First-principles data

crystal  space group  system  theory  remark  result
MgNiFe4O8  R3m  -  r2SCAN  -  Curie temperature 413 K; spin wave stiffness 163 meV Å²; exchange stiffness 5.3 pJ/m
intermetallic Y₂Mg₃Au₂  C2/m  197Au Mössbauer effect  r2SCAN  -  quadrupole splitting (Au) -1.41 mm/s; field gradient Vzz (Au) -12.9 ×10²¹ V/m²; field gradient's asymmetry (Au) 0.46
CaMn₅O₇ (calcium manganese oxide)  P2₁/m  -  r2SCAN+U  -  net moment 0.00 μB per atom
intermetallic TaCo₄Al₃  I4/mmm  -  r2SCAN + spin-orbit coupling  -  magnetic anisotropy constant 0.36 MJ/m³; magnetic anisotropy energy 0.055 meV per magnetic atom; magnetic anisotropy field 3.3 T; magnetic hardness parameter 2.46; bound on the energy product 15 kJ/m³
TiSn₉O₂₀ (titanium tin oxide)  C2/m  Cl_{O} defect, Wyckoff position 4i (0.06, 0, 0.25)  r2SCAN with HSE06 band edges  further charges may be stable  transition level below conduction band (+1/0) 0.33 eV
CuPd₃O₆ (copper palladium oxide)  R3  -  HSE06  -  calculated band gap 0.54 eV
Ba₉In₄H (barium indium hydride)  I4/m  -  r2SCAN  -  field gradient Vzz (In) 5.31 ×10²¹ V/m²; field gradient's asymmetry (In) 0.56; quadrupole coupling size (In) 99.1 MHz; highest NQR line (In) 16.1 MHz; field gradient Vzz (H) 0.01 ×10²¹ V/m²
intermetallic LaMn₂Ir₃  P6/mmm  -  r2SCAN + spin-orbit coupling  -  magnetic anisotropy constant -18.1 MJ/m³; magnetic anisotropy energy -5.9 meV per magnetic atom
intermetallic VIrGa  Cmcm  193Ir Mössbauer effect  r2SCAN  -  quadrupole splitting (Ir) -0.81 mm/s; field gradient Vzz (Ir) -5.06 ×10²¹ V/m²; field gradient's asymmetry (Ir) 0.49
intermetallic HfNbMn  Imma  -  r2SCAN + spin-orbit coupling  -  orbital moments (spins along b, Mn) -0.015 μB; orbital moments (spins along c, Mn) -0.016 μB
amorphous Ta2O5  -  interstitial Ag  HSE06  this method failed its lab check; a learned potential made the glass  standard deviation over sites of the transition level above valence band (+2/+1) 0.11 eV
C8H8O4F2  P-1  -  r2SCAN+rVV10 shifted to the HSE06 gap  -  Abbe number 9.0
MnAuSe₂ (manganese gold selenide)  Ibam  197Au Mössbauer effect  r2SCAN+rVV10  -  quadrupole splitting (Au) -4.33 mm/s; field gradient Vzz (Au) -40.0 ×10²¹ V/m²; field gradient's asymmetry (Au) 0.37
MgTi2Se4  C2/m  -  r2SCAN + spin-orbit coupling  -  magnetic anisotropy constant 0.34 MJ/m³; magnetic anisotropy energy 0.16 meV per magnetic atom
Y5Au2Sb  I4/mcm  -  r2SCAN  -  field gradient Vzz (Au) -17.5 ×10²¹ V/m²; field gradient's asymmetry (Au) 0.66; quadrupole coupling size (Au) 232 MHz; highest NQR line (Au) 124 MHz
La5RuTe4  I4/m  -  r2SCAN+rVV10  -  lowest plasmon 11.07 eV; width of hyperbolic range 0.00 eV
ThIrBC  P4/nmm  -  r2SCAN  -  field gradient Vzz (C) -1.17 ×10²¹ V/m²
MgHf₂O₅ (magnesium hafnium oxide)  Cmcm  Mg_{Hf} defect, at the allowed chemical potentials that minimize its formation energy  r2SCAN with HSE06 band edges  further charges may be stable  formation energy with Fermi level at valence band top (charge 0) 3.07 eV; formation energy with Fermi level at valence band top (charge -1) 4.79 eV; formation energy with Fermi level at valence band top (charge -2) 6.59 eV
Ir₂ZnB₂ (iridium zinc boride)  I4/mmm  valence-band holes  HSE06 + spin-orbit coupling  -  Seebeck coefficient at 600 K (doping 1e+18 per cm³) 21 μV/K; Seebeck coefficient at 600 K (doping 1e+19 per cm³) 21 μV/K; Seebeck coefficient at 600 K (doping 1e+20 per cm³) 25 μV/K; Seebeck coefficient at 600 K (doping 1e+21 per cm³) 32 μV/K
ordered Ge₀.₄₃₇₅Si₀.₅₆₂₅  Pm  -  HSE06 + spin-orbit coupling  -  undoped Seebeck coefficient (best conducting, 900 K) 63 μV/K
Sc2CrVO6  R3  -  r2SCAN + spin-orbit coupling  -  magnetic anisotropy constant -0.21 MJ/m³; magnetic anisotropy energy -0.071 meV per magnetic atom
Y₃Al₂Si₂ (yttrium aluminum silicide)  Immm  -  r2SCAN  -  energy of formation -0.73 eV per atom
monoclinic zirconium(IV) oxide  P2₁/c  N_{O}–Sr_{Zr}  HSE06  N_O–Sr_Zr(+5) may not be converged  metastable transition level above valence band (+5/+4) 0.67 eV; metastable transition level below conduction band (+5/+4) 4.62 eV
intermetallic Fe₄Ni₃Pt₄  Immm  -  r2SCAN + spin-orbit coupling  -  magnetic anisotropy constant 0.94 MJ/m³; magnetic anisotropy energy 0.12 meV per magnetic atom; magnetic anisotropy field 1.8 T; magnetic hardness parameter 0.82; bound on the energy product 345 kJ/m³
Hg₂IrF₈ (mercury iridium fluoride)  C2/m  -  r2SCAN  -  sizes of spin moments (with spin-orbit coupling, Ir) 0.07 μB; net spin moment (with spin-orbit coupling) 0.14 μB per formula unit
amorphous Ti₀.₉Ba₀.₁O₁.₉/gallium nitride  -  -  r2SCAN with hybrid band edges  a learned potential made the glass; this method missed its lab check  hole barrier 0.928 eV
anti-CdCl2-type dicesium oxide  -  Cuᵢ defect, at the allowed chemical potentials that minimize its formation energy  r2SCAN+rVV10 with HSE06 band edges  -  formation energy with Fermi level at valence band top (charge +3) -1.17 eV; formation energy with Fermi level at valence band top (charge +2) -1.15 eV
CdGeAsP  I2₁2₁2₁  -  r2SCAN  -  rms displacement along one axis at 298 K (Cd) 0.119 Å; rms displacement along one axis at 298 K (Ge) 0.090 Å; rms displacement along one axis at 298 K (As) 0.095 Å; rms displacement along one axis at 298 K (P) 0.095 Å
FeTiRuO₆ (iron titanium ruthenium oxide)  P3̄1c  -  r2SCAN  -  magnon bandwidth 147 meV
intermetallic TaWMn₄  P3̄m1  -  r2SCAN + spin-orbit coupling  -  magnetic anisotropy constant 8.31 MJ/m³; magnetic anisotropy energy 1.1 meV per magnetic atom
BaHgGa₂Cl₈ (barium mercury gallium chloride)  R3̄  -  r2SCAN+rVV10  -  quadrupole coupling size (Hg) 6.72 MHz; highest NQR line (Hg) 3.36 MHz
Ba₁₂As₅N₂  C2/m  -  r2SCAN+rVV10  -  energy above hull 67 meV/atom; cohesive energy 3.75 eV/atom; density 4.67 g/cm³